Computed values

CsNiS2 (R-3m) by HISS => cell volume per atom 22.3 Å3/atom
CoVS3 (P21/m, #11) by MACE-MPA-0 (machine-learned potential) => cell volume per atom 15.4 Å3/atom